Simulation summary

compound & functional & remark & rate per path of descending the step by a hop (25 °C) [s⁻¹] & rate per path of descending the step by a hop (100 °C) [s⁻¹] & rate per path of descending the step by a hop (250 °C) [s⁻¹] & rate per path of descending the step by a hop (400 °C) [s⁻¹] \\
\hline
a single Ir adatom at a B step (with a triangular microfacet) of Cu(111) & transition-state theory on r²SCAN+rVV10 & this method missed its lab check on barriers; the adatom is metastable, as it's lower once it enters or rearranges the surface & 0.0013 & 1.5 & 4300 & 360000 \\